Simulation summary

MgZnIn4O8 [R3m] / r2SCAN+D3(BJ)-ATM / ΔHf -2.0 eV atom⁻¹
Mg3Mn2FePt6 [Cmmm] / HSE (remark: not the ground state) / calculated bandgap energy 0.0 eV
CaLa2AgAl3Ge2 [Amm2] / r²SCAN / e-ph coupling constant 1.161 / electron mean free path at room temperature 2.208 nm
Ra2ZnSO6 [Fm-3m] / r²SCAN / mass density 8.382 g/cm3 / average nearest-neighbour interatomic distance 2.010 angstrom / cell length a 7.997 angstrom / ⟨d⟩ from the S site to its 6 NNs 1.736 angstrom
Rb2ZnGeSe4 [I-42m] / HSE / frequency of the lowest Γ-point optical mode (negative values denote imaginary frequencies) 45.93 cm-1
CdZn2SeTe2 [P3m1] / PBEsol+U (remark: doubtful: the gap is so narrow that the bands may be inverted) / hole eff. mass (directional harmonic avg.) 0.148 m₀
Mg3CdZn2O6 [P3m1] / GGA-PBEsol / average electron effective mass 0.28 m₀
Y6MoO12 [R-3], +1.5% shear strain between [11-20] and [1-100] / PET-OMAD-S+D3(BJ) (machine-learned potential) / elastic strain energy 0.621 meV per atom / shearing stress 1.005 GPa
TiTa2W5 [I4/mmm] / PET-OMat-S (machine-learned potential) / bulk modulus 237 GPa
Ta2HfW3 [Cmmm], on the lattice of Ta2NbW3 / r²SCAN / e-ph coupling constant 0.823 / electron mean free path at room temperature 5.728 nm
NaMg2InSe2S2 [Fmm2] / r²SCAN (remark: doubtful) / hole eff. mass (directional harmonic avg.) 0.781 m₀
Na2Li4AcScP4 [C2/m] / GGA-PBEsol / ΔHf -0.8 eV atom⁻¹